Computed values

With PBEsol ΔSCF on r2SCAN geometries, we obtain for Si on Ga's site next to a vacancy of O in InGaZnO4 (P2/m) (Ga and Zn ordered in rows, charge +1, on the O site with 2 Ga at 1.88 to 2.15 Å and 2 Zn at 1.97 Å, atom: O with 1 Si at 1.63 Å and 2 Zn at 2.05 to 2.06 Å, 1.6 Å from the defect) (remark: such values missed their lab check) an O 1s XPS chemical shift vs. the equivalent site in the defect-free crystal of 0.90 eV and an O 1s core-level binding energy shift relative to the average over O sites in the perfect crystal of 0.99 eV. Calculations on an O atom (bonded to 3 Hf at 2.06 to 2.22 Å; 3.0 Å from the defect's centre; 3.2 Å into the monoclinic HfO2(001) from the electrode's outer plane) at interstitial O (2.1 Å into the monoclinic HfO2(001) from the electrode's outer plane) in a stack of m-phase HfO₂(001) contacted on both sides by Ti₃AlC(001) with PBEsol ΔSCF on r2SCAN geometries (remark: atoms' shifts narrowly missed their lab check; one small model of the interface; includes a wider rearrangement of the stack; the stack's own moments are left out; the shift's zero is unsure by a few tenths of an eV) yield an O 1s binding energy minus its mean over atoms 3 to 5.5 Å from the metal in monoclinic HfO₂(001) without the defect of -0.44 eV, an initial-state binding-energy shift ΔE_init of O 1s w.r.t. the site average in pristine m-HfO₂(001) at a distance of 3 to 5.5 Å from the metal of -0.32 eV and an O 1s final-state shift relative to the mean line of defect-free monoclinic HfO₂(001) between 3 and 5.5 Å from the metal of -0.12 eV. Calculations on an O atom (in CHO2; bonded to C, and to 2 Zn of the surface) of reacted HCOOH (split into CHO2 (on Zn) and H (on O)) on fluorinated wurtzite ZnO(10-10), with 11.9 F per nm² (coverage 0.75 per nm²) with PBEsol ΔSCF on r2SCAN+rVV10 geometries (remark: not checked against measurements; the surface is metastable, as it has a lower form; other products may be lower) yield a ΔEB(O 1s) relative to C-bonded O in HCOOH gas of -0.19 eV. Calculations on an O atom (in C2H6AlO3; bonded to 2 O) of the adsorbed product of the step O-AlMe2* + O3 → O-AlMe(OOOMe)* (earlier: AlMe3 monomer binds at O-H and loses Me as CH4) on hydroxylated α-Al₂O₃(0001) surface with 15.3 bridging OH groups per nm² (coverage 0.73 per nm²) with PBEsol ΔSCF on r2SCAN+rVV10 geometries (remark: not checked against measurements; the product may have lower forms; less sure, as electrons probably drifted into a level that the hole pulls down) yield a core-level O 1s binding-energy shift (relative to O bonded to 2 O in gaseous O3) of -8.70 eV.